Crystal & Case & Method & Remark & Result \\
\hline
low-density a-InGaZnO$_{4}$ model with ρ = 5.53 g·cm⁻³ & O atom (bonded to 2 In and 1 Ga at 1.91 to 2.06 Å), pristine, quenched model 2 & LAK on r2SCAN geometries & such values missed their lab check; a learned potential made the glass & quadrupole coupling C_Q of ¹⁷O 4.90 MHz \\
F/α-cristobalite SiO$_{2}$(101) at a coverage of 4.9 nm⁻² & etch step (*O)2SiF2 + CH3F(g) → (*O)SiF3 + *OCH3 (CH3F breaking the Si-O back bond; once the site has reacted with 1 HF), 1.63 nm² surface cell & r2SCAN+rVV10 & charges from the smooth valence density & total Bader charge of the atoms that came from the gas (at the transition state) -0.11 e; total Bader charge of the atoms that came from the gas (with the products adsorbed) -0.22 e \\